orthorhombic BiNbO4 (space group Cmc21) by DFT (PBEsol) → hole effective mass (harmonic mean over directions) 1.444 m₀
Ag4SiGeS6 (space group P1) by TASK (remark: doubtful) → hole effective mass (harmonic mean over directions) 1.493 m₀
orthorhombic Pu (space group Fddd), +1.2% biaxial strain in the (010) plane by revTPSS → average DOS within approximately ±0.2 eV of the Fermi level 2.108 states/eV per atom, mean carrier speed at the Fermi energy 2.434 10⁵ m/s
monoclinic Ag6Cu (space group C2/m), +1.8% shear strain between [100] and [010] by GFN1-xTB (tight binding) → elastic strain energy 0.544 meV/atom, shear component of the stress tensor 0.549 GPa
orthorhombic Mg2Cd3SSe4 (space group Imm2) by TASK → hole effective mass (harmonic mean over directions) 0.670 m₀
trigonal Hg3ZnS2Te2 (space group P3m1), +1.2% biaxial strain in the (0001) plane by vdW-DF2 → cell volume per atom 33 Å³/atom
monoclinic Ce2MnIr2 (space group C2/m) by PET-OMat-S (machine-learned potential) → elastic-constant Debye temperature T_D 126.9 K
monoclinic Zr2SOH2Br2 (space group Pm), +1.2% shear strain between [100] and [010] by r2SCAN+D3(BJ) → threshold energy for strong absorption (10 per micrometer) 3.011 eV, reflectance at 589 nm 21.56 %, refractive index at a wavelength of 589 nm 2.733, optical constant k at λ = 589 nm 0.000, refractive index at a wavelength of 193 nm 2.150, optical constant k at λ = 193 nm 1.750
rhombohedral K2InAsI6 (space group R3) by DFT (r2SCAN) → formation enthalpy -1.0 eV/atom
trigonal Hf3PtS8 (space group P-3m1) by vdW-DF2 → hole effective mass (harmonic mean over directions) 1.275 m₀
rhombohedral ZnAl4As4S (space group R3m), -3.6% biaxial strain in the (0001) plane by hybrid DFT (HSE06) → cell volume per atom 21 Å³/atom
Au5Al (space group P4/mmm) by DFT (r2SCAN) → calculated energy gap 0.0 eV
trigonal CoNi4Al5 (space group P3m1), at 2 GPa by SOGGA → cell volume per atom 12 Å³/atom
cubic Ca2CdSeO6 (space group Fm-3m) by DFT (r2SCAN) (remark: doubtful) → hole effective mass (harmonic mean over directions) 1.249 m₀
rhombohedral Au2Zn3Ga3 (space group R32) by hybrid DFT (HSE06) → average DOS within approximately ±0.2 eV of the Fermi level 0.133 states/eV per atom
monoclinic Cu2GeS3, -1% biaxial strain in the (100) plane by DFT (PBEsol) → cell volume per atom 18 Å³/atom